DFT results

compound  symmetry  case  theory  result
C22H10O4  No. 2  -  r2SCAN+rVV10  ΔE(VB1–VB2) 0.03 eV
VGeSi  No. 153  -  DFT (r2SCAN)  NN Ge–Si separation 2.53 angstrom; NN V–Si separation 2.54 angstrom
LiAg2Ge  No. 225  -  DFT (r2SCAN)  L* value 64; colour parameter a* 10; b* (CIELAB color) -11; C* 15
Rb2CaCuCl5  Cmc21  -  r2SCAN+rVV10  conduction-band effective mass 0.44 m_0
Tb9Sb5O5  P4/n  121Sb Mössbauer spectrum  DFT (r2SCAN)  average isomer shift relative to InSb 1.66 mm/s
ScAgSn  No. 186  -  DFT (r2SCAN)  bulk modulus K 84 GPa
Hf5Co2In4  No. 55  -  DFT (r2SCAN)  mean Bader charge on hafnium atoms 1.16 e; mean Bader charge on cobalt atoms -1.44 e; mean Bader charge on indium atoms -0.73 e
NH4La(C2O4)(SO4)·H2O  No. 14  -  r2SCAN+rVV10  stiffness coefficient c44 27.2 GPa; stiffness coefficient c55 21.8 GPa; stiffness coefficient c66 19.7 GPa; stiffness coefficient c15 -12.2 GPa; stiffness coefficient c25 4.7 GPa; stiffness coefficient c35 -2.7 GPa
NaY3F10  No. 225  -  DFT (r2SCAN)  electron DOS mass m_de 0.79 m_0; effective density of states in the conduction band at 300 K 1.8e+19 cm⁻³; splitting between the lowest and second-lowest conduction bands 1.26 eV; m_h* 19 m_0; density-of-states mass m_d* for holes 23 m_0; effective density of states in the valence band at 300 K 2.7e+21 cm⁻³
La3CoC4  No. 12  -  DFT (r2SCAN)  volume-normalised absorption cross-section of a small spherical particle in water over 400–700 nm 22 μm²/μm³; volume-normalised absorption cross-section of a small spherical particle in water over 700–1350 nm 6.4 μm²/μm³
AmO2  Fm-3m  -  DFT (r2SCAN)  average Bader volume per Am atom 15.1 Å³; average Bader volume per O atom 11.9 Å³
Hf(SeO4)2  No. 164  -  r2SCAN+rVV10  average Bader volume per Hf atom 9.9 Å³; average Bader volume per Se atom 7.7 Å³; average Bader volume per O atom 16.4 Å³
La6Mg23S  No. 225  -  DFT (r2SCAN)  ħω_p 1.99 eV; root-mean-square Fermi velocity 2.25 ×10⁵ m/s; interconnect figure of merit ρλ 34.2 ×10⁻¹⁶ Ω m²
Nb6RhPd  No. 139  -  DFT (r2SCAN)  interband imaginary permittivity ε″ at 3 eV 18; interband imaginary permittivity ε″ at 5 eV 14
TiPd4Au4  I4/mmm  -  DFT (r2SCAN)  mean interband ε″ (800–2500 nm) 46
CuMn3O8  No. 166  -  r2SCAN+U+rVV10  Cu 3d electron count per atom (filled states) 8.9; occupied Cu 3d band center relative to the Fermi level -4.96 eV; Mn 3d electron count per atom (filled states) 4.8; occupied Mn 3d band center relative to the Fermi level -3.85 eV; O 2p electron count per atom (filled states) 4.8; occupied O 2p band center relative to the Fermi level -2.91 eV